HSE06 + SOC predicts that In2TeSe2 in C2/m has an intrinsic conductivity per unit relaxation time (σ/τ) at T = 600 K of 0.0010 ×10¹⁸ per Ω m s and an intrinsic conductivity per unit relaxation time (σ/τ) at T = 900 K of 0.035 ×10¹⁸ per Ω m s. HSE06 + SOC predicts that SrYCuTe3 in #63 has an intrinsic conductivity per unit relaxation time (σ/τ) at T = 600 K of 0.00026 ×10¹⁸ per Ω m s and an intrinsic conductivity per unit relaxation time (σ/τ) at T = 900 K of 0.011 ×10¹⁸ per Ω m s. r²SCAN + SOC gives Cu2HgSiTe2S2 in #5 (remark: The undoped crystal's own electrons and holes change the coefficient by 10 μV/K or more up to 10¹⁸ per cm³ at 600 K and up to 10¹⁹ at 900 K, and the second set's often at heavier doping and lower temperature too. Those values, of which some even have their sign reversed, hang on the gap, and on giving electrons and holes the same relaxation time. r2SCAN usually makes a gap too narrow. HSE06 gives these bands a gap of 0.96 eV) a σ/τ in the direction of maximum conductivity at zero doping and T = 300 K of 0.0013 ×10¹⁸ per Ω m s, a σ/τ in the direction of maximum conductivity at zero doping and T = 600 K of 0.11 ×10¹⁸ per Ω m s, a σ/τ in the direction of maximum conductivity at zero doping and T = 900 K of 0.72 ×10¹⁸ per Ω m s, an undoped electrical conductivity over relaxation time along the second principal axis at 300 K of 0.00092 ×10¹⁸ per Ω m s, an undoped electrical conductivity over relaxation time along the second principal axis at 600 K of 0.096 ×10¹⁸ per Ω m s and an undoped electrical conductivity over relaxation time along the second principal axis at 900 K of 0.70 ×10¹⁸ per Ω m s. r²SCAN + SOC gives cadmium diarsenide (CdAs2) in #98 (remark: The undoped crystal's own electrons and holes change the coefficient by 10 μV/K or more up to 10¹⁸ per cm³ at 600 K and up to 10¹⁹ at 900 K, and the second set's often at heavier doping and lower temperature too. Those values, of which some even have their sign reversed, hang on the gap, and on giving electrons and holes the same relaxation time. r2SCAN usually makes a gap too narrow. HSE06 gives these bands a gap of 0.93 eV) a ratio of a-axis electrical conductivity to relaxation time at 300 K without doping of 3.1e-06 ×10¹⁸ per Ω m s, a ratio of a-axis electrical conductivity to relaxation time at 600 K without doping of 0.0066 ×10¹⁸ per Ω m s, a ratio of a-axis electrical conductivity to relaxation time at 900 K without doping of 0.12 ×10¹⁸ per Ω m s, an intrinsic σ/τ along c at 300 K of 1.1e-05 ×10¹⁸ per Ω m s, an intrinsic σ/τ along c at 600 K of 0.020 ×10¹⁸ per Ω m s and an intrinsic σ/τ along c at 900 K of 0.31 ×10¹⁸ per Ω m s. r²SCAN + SOC predicts that alpha-titanium nitride iodide (remark: The undoped crystal's own electrons and holes change the coefficient by 10 μV/K or more up to 10¹⁹ per cm³ at 300 K, up to 10²⁰ at 600 K and up to 10²⁰ at 900 K, and the second set's often at heavier doping and lower temperature too. Those values, of which some even have their sign reversed, hang on the gap, and on giving electrons and holes the same relaxation time. r2SCAN usually makes a gap too narrow. HSE06 gives these bands a gap of 0.47 eV) has an intrinsic conductivity per unit relaxation time (σ/τ) at T = 300 K of 1.1 ×10¹⁸ per Ω m s, an intrinsic conductivity per unit relaxation time (σ/τ) at T = 600 K of 2.9 ×10¹⁸ per Ω m s and an intrinsic conductivity per unit relaxation time (σ/τ) at T = 900 K of 5.5 ×10¹⁸ per Ω m s. r²SCAN + SOC predicts that Ba2InAsS5 in #36 has a ratio of a-axis electrical conductivity to relaxation time at 900 K without doping of 0.0023 ×10¹⁸ per Ω m s, an intrinsic electrical conductivity in the b direction divided by the relaxation time at 900 K of 6.3e-05 ×10¹⁸ per Ω m s and an intrinsic σ/τ along c at 900 K of 0.00053 ×10¹⁸ per Ω m s. HSE06 + SOC gives Zr2Ni2AlSb in #122 an intrinsic conductivity per unit relaxation time (σ/τ) at T = 600 K of 0.015 ×10¹⁸ per Ω m s and an intrinsic conductivity per unit relaxation time (σ/τ) at T = 900 K of 0.29 ×10¹⁸ per Ω m s. r²SCAN + SOC predicts that Ca2N2F in C2/c (remark: The undoped crystal's own electrons and holes change the coefficient by 10 μV/K or more up to 10²¹ per cm³ at 300 K, up to 10²¹ at 600 K and up to 10²¹ at 900 K, and the second set's often at heavier doping and lower temperature too. Those values, of which some even have their sign reversed, hang on the overlap, and on giving electrons and holes the same relaxation time. r2SCAN can close a real gap. HSE06 gives these bands no gap) has an undoped electrical conductivity over relaxation time along the third principal axis at 300 K of 1.9 ×10¹⁸ per Ω m s, an undoped electrical conductivity over relaxation time along the third principal axis at 600 K of 1.9 ×10¹⁸ per Ω m s and an undoped electrical conductivity over relaxation time along the third principal axis at 900 K of 2.1 ×10¹⁸ per Ω m s. HSE06 + SOC predicts that Sr5P4 in Cmce has a ratio of a-axis electrical conductivity to relaxation time at 900 K without doping of 6.9e-05 ×10¹⁸ per Ω m s, an intrinsic electrical conductivity in the b direction divided by the relaxation time at 900 K of 0.0021 ×10¹⁸ per Ω m s and an intrinsic σ/τ along c at 900 K of 0.0030 ×10¹⁸ per Ω m s. HSE06 + SOC gives MoP2 in Cmc21 an intrinsic σ/τ along c at 300 K of 81 ×10¹⁸ per Ω m s, an intrinsic σ/τ along c at 600 K of 83 ×10¹⁸ per Ω m s and an intrinsic σ/τ along c at 900 K of 86 ×10¹⁸ per Ω m s. HSE06 + SOC gives cesium lead tribromide (CsPbBr3) in #127 a ratio of a-axis electrical conductivity to relaxation time at 900 K without doping of 0.00047 ×10¹⁸ per Ω m s and an intrinsic σ/τ along c at 900 K of 0.00068 ×10¹⁸ per Ω m s. r²SCAN + SOC predicts that InTeBr in #14 has an intrinsic conductivity per unit relaxation time (σ/τ) at T = 900 K of 3.2e-05 ×10¹⁸ per Ω m s. r²SCAN + SOC predicts that YPdAs in Pnma (remark: The undoped crystal's own electrons and holes change the coefficient by 10 μV/K or more up to 10¹⁹ per cm³ at 300 K, up to 10²⁰ at 600 K and up to 10²⁰ at 900 K, and the second set's often at heavier doping and lower temperature too. Those values, of which some even have their sign reversed, hang on the gap, and on giving electrons and holes the same relaxation time. r2SCAN can close a real gap. HSE06 gives these bands a gap of 0.02 eV) has an intrinsic σ/τ along c at 300 K of 2.3 ×10¹⁸ per Ω m s, an intrinsic σ/τ along c at 600 K of 6.4 ×10¹⁸ per Ω m s and an intrinsic σ/τ along c at 900 K of 11 ×10¹⁸ per Ω m s. HSE06 + SOC predicts that Ca4BiSbO in #107 has an intrinsic conductivity per unit relaxation time (σ/τ) at T = 600 K of 7.2e-05 ×10¹⁸ per Ω m s and an intrinsic conductivity per unit relaxation time (σ/τ) at T = 900 K of 0.0046 ×10¹⁸ per Ω m s. HSE06 + SOC predicts that Ga4Sb3As in #121 has a ratio of a-axis electrical conductivity to relaxation time at 600 K without doping of 0.0030 ×10¹⁸ per Ω m s, a ratio of a-axis electrical conductivity to relaxation time at 900 K without doping of 0.066 ×10¹⁸ per Ω m s, an intrinsic σ/τ along c at 600 K of 0.0029 ×10¹⁸ per Ω m s and an intrinsic σ/τ along c at 900 K of 0.060 ×10¹⁸ per Ω m s. r²SCAN + SOC gives Ca5Mo2N7 in #2 (remark: The undoped crystal's own electrons and holes change the coefficient by 10 μV/K or more up to 10¹⁸ per cm³ at 900 K, and the second set's often at heavier doping and lower temperature too. Those values hang on the gap, and on giving electrons and holes the same relaxation time. r2SCAN usually makes a gap too narrow. HSE06 gives these bands a gap of 2.20 eV; The holes are so heavy that they may hop rather than move in bands, which the calculation assumes) a σ/τ in the direction of maximum conductivity at zero doping and T = 900 K of 0.0011 ×10¹⁸ per Ω m s, an undoped electrical conductivity over relaxation time along the second principal axis at 900 K of 0.00075 ×10¹⁸ per Ω m s and an undoped electrical conductivity over relaxation time along the third principal axis at 900 K of 0.00024 ×10¹⁸ per Ω m s. r²SCAN + SOC gives YAlC in #63 (remark: The undoped crystal's own electrons and holes change the coefficient by 10 μV/K or more up to 10²¹ per cm³ at 300 K, up to 10²¹ at 600 K and up to 10²¹ at 900 K, and the second set's often at heavier doping and lower temperature too. Those values, of which some even have their sign reversed, hang on the overlap, and on giving electrons and holes the same relaxation time. r2SCAN can close a real gap. HSE06 gives these bands no gap) an intrinsic σ/τ along c at 300 K of 230 ×10¹⁸ per Ω m s, an intrinsic σ/τ along c at 600 K of 230 ×10¹⁸ per Ω m s and an intrinsic σ/τ along c at 900 K of 230 ×10¹⁸ per Ω m s. r²SCAN + SOC predicts that calcium monophosphide (CaP) in #189 (remark: The undoped crystal's own electrons and holes change the coefficient by 10 μV/K or more up to 10¹⁸ per cm³ at 600 K and up to 10¹⁹ at 900 K, and the second set's often at heavier doping and lower temperature too. Those values, of which some even have their sign reversed, hang on the gap, and on giving electrons and holes the same relaxation time. r2SCAN usually makes a gap too narrow. HSE06 gives these bands a gap of 0.97 eV) has an intrinsic conductivity per unit relaxation time (σ/τ) at T = 300 K of 2.2e-05 ×10¹⁸ per Ω m s, an intrinsic conductivity per unit relaxation time (σ/τ) at T = 600 K of 0.023 ×10¹⁸ per Ω m s and an intrinsic conductivity per unit relaxation time (σ/τ) at T = 900 K of 0.30 ×10¹⁸ per Ω m s. HSE06 + SOC gives SrCuNb2O6F in #119 an intrinsic conductivity per unit relaxation time (σ/τ) at T = 900 K of 0.0093 ×10¹⁸ per Ω m s. r²SCAN + SOC predicts that WO3 in Cmcm has an intrinsic conductivity per unit relaxation time (σ/τ) at T = 900 K of 0.00033 ×10¹⁸ per Ω m s. HSE06 + SOC predicts that Bi3AsS6 in #36 has a ratio of a-axis electrical conductivity to relaxation time at 900 K without doping of 0.0022 ×10¹⁸ per Ω m s, an intrinsic electrical conductivity in the b direction divided by the relaxation time at 900 K of 0.0034 ×10¹⁸ per Ω m s and an intrinsic σ/τ along c at 900 K of 0.0038 ×10¹⁸ per Ω m s. r²SCAN + SOC gives Sr3SiO in #62 (remark: The undoped crystal's own electrons and holes change the coefficient by 10 μV/K or more up to 10¹⁸ per cm³ at 600 K and up to 10¹⁹ at 900 K, and the second set's often at heavier doping and lower temperature too. Those values hang on the gap, and on giving electrons and holes the same relaxation time. r2SCAN usually makes a gap too narrow. HSE06 gives these bands a gap of 0.71 eV) a ratio of a-axis electrical conductivity to relaxation time at 300 K without doping of 6.1e-05 ×10¹⁸ per Ω m s, a ratio of a-axis electrical conductivity to relaxation time at 600 K without doping of 0.030 ×10¹⁸ per Ω m s, a ratio of a-axis electrical conductivity to relaxation time at 900 K without doping of 0.31 ×10¹⁸ per Ω m s, an intrinsic electrical conductivity in the b direction divided by the relaxation time at 300 K of 0.00011 ×10¹⁸ per Ω m s, an intrinsic electrical conductivity in the b direction divided by the relaxation time at 600 K of 0.040 ×10¹⁸ per Ω m s and an intrinsic electrical conductivity in the b direction divided by the relaxation time at 900 K of 0.37 ×10¹⁸ per Ω m s. r²SCAN + SOC gives LuIrSi in #62 (remark: The undoped crystal's own electrons and holes change the coefficient by 10 μV/K or more up to 10²¹ per cm³ at 300 K, up to 10²¹ at 600 K and up to 10²¹ at 900 K, and the second set's often at heavier doping and lower temperature too. Those values, of which some even have their sign reversed, hang on the overlap, and on giving electrons and holes the same relaxation time. HSE06 gives these bands no gap) an intrinsic conductivity per unit relaxation time (σ/τ) at T = 300 K of 110 ×10¹⁸ per Ω m s, an intrinsic conductivity per unit relaxation time (σ/τ) at T = 600 K of 110 ×10¹⁸ per Ω m s and an intrinsic conductivity per unit relaxation time (σ/τ) at T = 900 K of 110 ×10¹⁸ per Ω m s. r²SCAN + SOC predicts that silver indium diselenide (AgInSe2) in #33 (remark: The undoped crystal's own electrons and holes change the coefficient by 10 μV/K or more up to 10¹⁸ per cm³ at 600 K and up to 10¹⁹ at 900 K, and the second set's often at heavier doping and lower temperature too. Those values, of which some even have their sign reversed, hang on the gap, and on giving electrons and holes the same relaxation time. r2SCAN usually makes a gap too narrow. HSE06 gives these bands a gap of 0.99 eV) has a ratio of a-axis electrical conductivity to relaxation time at 300 K without doping of 0.00012 ×10¹⁸ per Ω m s, a ratio of a-axis electrical conductivity to relaxation time at 600 K without doping of 0.036 ×10¹⁸ per Ω m s, a ratio of a-axis electrical conductivity to relaxation time at 900 K without doping of 0.30 ×10¹⁸ per Ω m s, an intrinsic electrical conductivity in the b direction divided by the relaxation time at 300 K of 9.9e-05 ×10¹⁸ per Ω m s, an intrinsic electrical conductivity in the b direction divided by the relaxation time at 600 K of 0.032 ×10¹⁸ per Ω m s and an intrinsic electrical conductivity in the b direction divided by the relaxation time at 900 K of 0.27 ×10¹⁸ per Ω m s. HSE06 + SOC gives BiPd2O4 in #2 an undoped electrical conductivity over relaxation time along the third principal axis at 300 K of 8.6e-05 ×10¹⁸ per Ω m s, an undoped electrical conductivity over relaxation time along the third principal axis at 600 K of 0.022 ×10¹⁸ per Ω m s and an undoped electrical conductivity over relaxation time along the third principal axis at 900 K of 0.14 ×10¹⁸ per Ω m s. HSE06 + SOC gives Ge3AsP2 in #12 a σ/τ in the direction of maximum conductivity at zero doping and T = 600 K of 0.00035 ×10¹⁸ per Ω m s, a σ/τ in the direction of maximum conductivity at zero doping and T = 900 K of 0.023 ×10¹⁸ per Ω m s, an undoped electrical conductivity over relaxation time along the second principal axis at 600 K of 0.00021 ×10¹⁸ per Ω m s, an undoped electrical conductivity over relaxation time along the second principal axis at 900 K of 0.015 ×10¹⁸ per Ω m s, an undoped electrical conductivity over relaxation time along the third principal axis at 600 K of 0.00015 ×10¹⁸ per Ω m s and an undoped electrical conductivity over relaxation time along the third principal axis at 900 K of 0.0082 ×10¹⁸ per Ω m s. r²SCAN + SOC gives InPSe3S in P1 a σ/τ in the direction of maximum conductivity at zero doping and T = 900 K of 3.3e-05 ×10¹⁸ per Ω m s, an undoped electrical conductivity over relaxation time along the second principal axis at 900 K of 2.5e-05 ×10¹⁸ per Ω m s and an undoped electrical conductivity over relaxation time along the third principal axis at 900 K of 2e-05 ×10¹⁸ per Ω m s. HSE06 + SOC predicts that SrWN3 in P1 has an intrinsic conductivity per unit relaxation time (σ/τ) at T = 900 K of 9.9e-05 ×10¹⁸ per Ω m s. HSE06 gives NdRh3C in #221 an intrinsic conductivity per unit relaxation time (σ/τ) at T = 300 K of 160 ×10¹⁸ per Ω m s, an intrinsic conductivity per unit relaxation time (σ/τ) at T = 600 K of 160 ×10¹⁸ per Ω m s and an intrinsic conductivity per unit relaxation time (σ/τ) at T = 900 K of 160 ×10¹⁸ per Ω m s. r²SCAN + SOC predicts that rhodium(III) phosphate (RhPO4) in #74 (remark: The undoped crystal's own electrons and holes change the coefficient by 10 μV/K or more up to 10¹⁸ per cm³ at 900 K, and the second set's often at heavier doping and lower temperature too. Those values hang on the gap, and on giving electrons and holes the same relaxation time. r2SCAN usually makes a gap too narrow. HSE06 gives these bands a gap of 3.14 eV) has a ratio of a-axis electrical conductivity to relaxation time at 900 K without doping of 0.00026 ×10¹⁸ per Ω m s, an intrinsic electrical conductivity in the b direction divided by the relaxation time at 900 K of 0.0037 ×10¹⁸ per Ω m s and an intrinsic σ/τ along c at 900 K of 0.00052 ×10¹⁸ per Ω m s. HSE06 + SOC gives Sb2OSeS in #12 an intrinsic conductivity per unit relaxation time (σ/τ) at T = 900 K of 0.00090 ×10¹⁸ per Ω m s. HSE06 + SOC predicts that HgZnTe2 in #122 has a ratio of a-axis electrical conductivity to relaxation time at 600 K without doping of 0.0014 ×10¹⁸ per Ω m s, a ratio of a-axis electrical conductivity to relaxation time at 900 K without doping of 0.032 ×10¹⁸ per Ω m s, an intrinsic σ/τ along c at 600 K of 0.0013 ×10¹⁸ per Ω m s and an intrinsic σ/τ along c at 900 K of 0.030 ×10¹⁸ per Ω m s.